formula	symmetry	functional	shear modulus [GPa]	elastic modulus (E) [GPa]
Sc3C2	P3m1	DFT-r2SCAN	66	163
SnCd14Te16	I-42m, no. 121	r²SCAN+rVV10	13	34
HfAs2O7	Pa-3, no. 205	DFT-r2SCAN	31	85
PbHfO4	Cmmm	DFT-r2SCAN	79	206
VO2F·H2O	P21, no. 4	r²SCAN+rVV10	31	73
Na2SbAsTe4	P2/m, no. 10	r²SCAN+rVV10	21	53
Sn2Hf11N10	P63/mmc, no. 194	DFT-r2SCAN	132	325
Sr6Ge5N2	Pmmn	DFT-r2SCAN	34	83
CdOsO4	Cmmm	DFT-r2SCAN	53	143
Ta2NbC3	I4/mmm	DFT-r2SCAN	229	557
Nb32Ge15B	Cm, no. 8	DFT-r2SCAN	101	258
CuAu-I-type Ga2SbAs	-	r²SCAN+rVV10	40	99
CsNd12Co12Si12	Cmmm	r²SCAN+rVV10	19	46
TlAuS2	P4bm	DFT-r2SCAN	12	30
HfTaSiBO8	I-4m2	DFT-r2SCAN	133	342
MgCs2F4	I4/mmm, no. 139	DFT-r2SCAN	19	48
TiAu2Al5	Pmma	DFT-r2SCAN	39	105
Nb13Ba4RbO22	I4mm, no. 107	DFT-r2SCAN	102	257
Cu5CdSi8O24H4	P1, no. 1	r²SCAN+U+rVV10	28	73
SnSb2O6(OH)2	C2/m	r²SCAN+rVV10	59	148
Al4As2S3	Cmc21, no. 36	r²SCAN+rVV10	29	72
Ga11Os25Hf19	I4, no. 79	DFT-r2SCAN	129	326
YScCu2Zn2P4	P3m1	DFT-r2SCAN	58	146
Bi2ZrSc	P-3m1, no. 164	r²SCAN+rVV10	42	106